1. Hf₂TaNbCr₂N₆ [C2, no. 5]: HISS electronic DOS in a window of about ±0.4 eV centered on the Fermi energy 0.155 states/eV per atom, spin polarization ratio near the Fermi energy 51.54 %, maximum site-projected spin moment 3.239 μ_B
2. Mg₁₀Zn₃Ga₃ [P6̄2m, no. 189], neutral V_{Zn} center, simulation box of 32 atoms: TASK electronic DOS in a window of about ±0.4 eV centered on the Fermi energy 0.313 states/eV per atom
3. CsRbCd₂Sb₂ [P4mm, no. 99]: DFT-HSE06 electronic DOS in a window of about ±0.4 eV centered on the Fermi energy 0.085 states/eV per atom
4. CaCu₆O₈ [Fm3̄m, no. 225], N_{O} center, 1 of 32 replaced: DFT-PBEsol electronic DOS in a window of about ±0.4 eV centered on the Fermi energy 0.482 states/eV per atom
5. TiMoSiC3 [P3m1], Ge substituting for C (site 1 of 6), 1 in 18: OFR2 electronic DOS in a window of about ±0.4 eV centered on the Fermi energy 0.256 states/eV per atom
6. Y₈InSn₅ [I4̄, no. 82], neutral Yᵢ center, simulation box of 28 atoms: DFT-HSE06 (remark: doubtful: the average over energy may be far from the value at the Fermi level itself, and can even change the other way) electronic DOS in a window of about ±0.4 eV centered on the Fermi energy 0.396 states/eV per atom
7. BaNi₄Au₈ [I4/mmm, no. 139], neutral Bᵢ center, simulation box of 26 atoms: SCAN+rVV10 electronic DOS in a window of about ±0.4 eV centered on the Fermi energy 0.696 states/eV per atom
8. Au₁₂AgIn₃ [Amm2, no. 38], neutral Ag_{In} center (site 1 of 2), simulation box of 32 atoms: DFT-HSE06 electronic DOS in a window of about ±0.4 eV centered on the Fermi energy 0.256 states/eV per atom
9. NbCrN [P4/nmm], Pb substituting for Nb, 1 in 8: r2SCAN+SOC electronic DOS in a window of about ±0.4 eV centered on the Fermi energy 0.432 states/eV per atom
10. Ni6AuAg3In2 [P3m1]: DFT-PBEsol electronic DOS in a window of about ±0.4 eV centered on the Fermi energy 1.084 states/eV per atom
11. Y₄AuGaO [P2₁/m, no. 11], neutral Ga_{Y} center (next to 1 O), simulation box of 28 atoms: DFT-r2SCAN electronic DOS in a window of about ±0.4 eV centered on the Fermi energy 0.447 states/eV per atom
12. SnSi₁₅ [P3m1, no. 156], neutral Siᵢ center, simulation box of 64 atoms: DFT (LDA) (remark: doubtful: a label or description may not fit the structure that was computed) electronic DOS in a window of about ±0.4 eV centered on the Fermi energy 0.110 states/eV per atom
13. Y3Ir2RhZn3 [P-62m], Pd substituting for Ir, 16.7% Pd: optPBE-vdW electronic DOS in a window of about ±0.4 eV centered on the Fermi energy 0.526 states/eV per atom
14. Ti6Al2N [P-3m1], neutral Al-on-Ti antisite, 27-atom cell: r2SCAN+rVV10 electronic DOS in a window of about ±0.4 eV centered on the Fermi energy 0.848 states/eV per atom
15. NiAs-type TiSe, Na_{Ti} center, 1 of 18 replaced: DFT-r2SCAN electronic DOS in a window of about ±0.4 eV centered on the Fermi energy 0.741 states/eV per atom
16. Sc₃Rh₂In₄ [P6̄, no. 174], Al_{In} center (12-fold site), 1 of 12 replaced: DFT-HSE06 electronic DOS in a window of about ±0.4 eV centered on the Fermi energy 0.406 states/eV per atom